Computed values

## hydroxylated m-HfO₂(-111) slab with 2.3 singly coordinated and 2.3 bridge-bonded OH groups per nm² of surface, surface Hf atom (bonded to 6 O, and to As of the adsorbate; 1.9 Å below the adsorbate-free surface's top heavy atom) beside intact adsorbed AsH3, surface concentration Γ = 0.76 nm⁻²
r2SCAN on r2SCAN+rVV10 geometries results
Hf Bader charge (ground state): 2.61 e
Bader charge on Hf in the core-hole state, including the charge of the hole: 2.72 e

## one Hf atom on a substrate-free 1T-PtS₂ single layer with an isolated S vacancy in the upper atomic plane of S, initial adsorption site, atom arriving from below
r2SCAN+rVV10 results
Bader charge of Hf: 1.66 e
Hirshfeld spin population of Hf, N↑ − N↓: 0.54 μ_B
net spin magnetization: 2 μ_B
shortest Hf-S distance: 2.34 Å
shortest Hf-Pt distance: 3.04 Å

## HfZrO₄ (hafnium zirconium oxide) [No. 7], F_O, polar orthorhombic polymorph, (001) planes occupied alternately by hafnium and zirconium, defect of net charge -1 at the oxygen position 2.03 to 2.16 Å from 2 Zr and 2.13 Å from 1 Hf
r2SCAN results
net atomic charge from Bader analysis for one Hf atom 3.3 Å from the center of the defect: 2.64 e
net atomic charge from Bader analysis for one O atom 3.3 Å from the center of the defect: -1.35 e
net atomic charge from Bader analysis for one Hf atom 4.8 Å from the center of the defect: 2.38 e
net atomic charge from Bader analysis for one Zr atom 4.9 Å from the center of the defect: 2.66 e
net atomic charge from Bader analysis for one Hf atom 5.2 Å from the center of the defect: 2.63 e
net atomic charge from Bader analysis for one Zr atom 5.3 Å from the center of the defect: 2.57 e

## SiO₂ (amorphous, dried, strained and exposed Si, free OH: 1.4/nm²), Hf atom (in Br3Hf; bonded to 3 Br, and to 2 O of the surface) of reacted HfBr4 (split into Br3Hf (on O and Si) and Br (on Si)), surface concentration Γ = 0.69 nm⁻²
r2SCAN on r2SCAN+rVV10 geometries results
remark: one small patch, and a learned potential made the glass; the surface is metastable, as it has a lower form; other products may be lower
Hf Bader charge (ground state): 2.44 e
Bader charge on Hf in the core-hole state, including the charge of the hole: 2.46 e
adsorbate Bader electron gain in the core-hole state (overstates charge transfer): 0.40